Computed values

Task: estimate the r2SCAN-D4/SMD//B3LYP-D4 result for the Si-H cleavage reaction between F⁻(aq) and the Si(GeH<sub>3</sub>)(SiH<sub>3</sub>)<sub>2</sub>-H cluster model of SiGe (microsolvated by 3 extra waters, 1 mol/L etchant, associative route) (remark: this method missed its lab check).
Answer: Gibbs energy barrier at 25 °C (largest rise from the reactants or any minimum reached first) 114.8 kJ/mol and log10 of the Eyring rate per bond in s⁻¹ (25 °C, 1 mol/L of etchant) -7.3